{"compound": "Au4HfMn", "space_group": "C2/m", "system": "[010]–[100] shear strain: +4.5%", "method": "LDA (VWN)", "magnetic moment [μB/atom]": 0.70}
{"compound": "As4Ga2MgSi", "space_group": "I-42m", "method": "PBEsol", "remark": "without LO-TO splitting", "ω_max(Γ) [cm^-1]": 379}
{"compound": "Bi2Hf", "space_group": "P4/nmm", "method": "PBEsol", "remark": "without LO-TO splitting", "ω_max(Γ) [cm^-1]": 155}
{"compound": "AuCdCuSiTe4", "space_group": "I-4", "method": "PBEsol", "mean atomic volume [Å^3/atom]": 28.6}